First-principles data

## ordered CdTe0.25Se0.25S0.5 (I-42m), p-type transport
r2SCAN with spin–orbit coupling results
remark: The undoped crystal's own electrons and holes change the coefficient by 10 μV/K or more up to 10¹⁸ per cm³ at 900 K, and the second set's often at heavier doping and lower temperature too. Those values hang on the gap, and on giving electrons and holes the same relaxation time. r2SCAN usually makes a gap too narrow. HSE06 gives these bands a gap of 1.44 eV
Seebeck coefficient at 600 K (doping 1e+18 per cm³): 609 μV/K
Seebeck coefficient at 600 K (doping 1e+19 per cm³): 413 μV/K
Seebeck coefficient at 600 K (doping 1e+20 per cm³): 235 μV/K
Seebeck coefficient at 600 K (doping 1e+21 per cm³): 105 μV/K

## MgMn2(BO3)2 (R-3), at T = 300 K
r2SCAN+U results
frequency below which heat is carried in 100 nm grains (50%): 88 cm-1
frequency below which heat is carried in 100 nm grains (90%): 292 cm-1